With PBE0-D3(BJ)//ωB97X-D3(BJ), we obtain for the electron-attachment-induced fragmentation of vapor-phase AsO(OH)2 into As(OH)2⁻ and neutral O (remark: not checked against measurements) a thermochemical threshold energy at 0 K of 2.86 eV.
Calculations on the gas-phase dissociative ionization e⁻ + SbH(NHMe)2 → SbH(NHMe)⁺ + NHMe + 2 e⁻ with CCSD(T)//ωB97X-D3(BJ) (remark: not checked against measurements) yield a thermochemical threshold energy at 0 K of 9.37 eV.
Calculations on the gas-phase dissociative electron attachment e⁻ + GeCl3Br → GeCl3 + Br⁻ with ωB97M-V//ωB97X-D3(BJ) (remark: not checked against measurements) yield a thermochemical threshold energy at 0 K of -0.14 eV.
With B2GP-PLYP-D3(BJ)//ωB97X-D3(BJ), we obtain for the gas-phase dissociative electron attachment e⁻ + Hf(CF3)(OMe)3 → Hf(OMe)3 + CF3⁻ (remark: not checked against measurements) a thermochemical threshold energy at 0 K of 1.86 eV.
With r2SCAN-D4//ωB97X-D3(BJ), we obtain for the gas-phase ion-pair formation e⁻ + dmbd → CH3C(CH2)C(CH)CH3⁺ (rearranged) + H⁻ + e⁻ (parent molecule: 2,3-dimethyl-1,3-butadiene) (remark: not checked against measurements) a thermochemical threshold energy at 0 K of 10.07 eV.
With CCSD(T)//ωB97X-D3(BJ), we obtain for the gas-phase dissociative ionization e⁻ + SnH3F → SnH2F + H⁺ + 2 e⁻ (remark: not checked against measurements) a thermochemical threshold energy at 0 K of 16.81 eV.
Calculations on the gas-phase dissociative electron attachment e⁻ + CuCp(NMe3) → Cu(NMe3) + Cp⁻ with B2GP-PLYP-D3(BJ)//ωB97X-D3(BJ) (remark: not checked against measurements) yield a thermochemical threshold energy at 0 K of 1.55 eV.
Calculations on the electron-attachment-induced fragmentation of vapor-phase GeH2(PH3) into GeH(PH3)⁻ and neutral H with PBE0-D3(BJ)//ωB97X-D3(BJ) (remark: not checked against measurements; a ground state's spin is unsure) yield a thermochemical threshold energy at 0 K of 2.23 eV.
With r2SCAN-D4//ωB97X-D3(BJ), we obtain for the gas-phase dissociative electron attachment e⁻ + WF4Cl → WF4 + Cl⁻ (remark: not checked against measurements) a thermochemical threshold energy at 0 K of -0.08 eV.
With PBE0-D3(BJ)//ωB97X-D3(BJ), we obtain for dissociative electron attachment to gas-phase C2F5COF producing CF2CFO⁻ and CF3 (parent molecule: pentafluoropropionyl fluoride) (remark: not checked against measurements) a thermochemical threshold energy at 0 K of 1.38 eV.
Calculations on the gas-phase dissociative electron attachment e⁻ + HOI → OH + I⁻ with CCSD(T)//ωB97X-D3(BJ) (remark: not checked against measurements) yield a thermochemical threshold energy at 0 K of -0.93 eV.
Calculations on gas-phase dissociative ionisation to a cation made up of loosely bound fragments (SnH2(PH3) + e⁻ → SnH2⁺ + PH3 + 2e⁻) with r2SCAN-D4//ωB97X-D3(BJ) (remark: not checked against measurements) yield a thermochemical threshold energy at 0 K of 8.55 eV.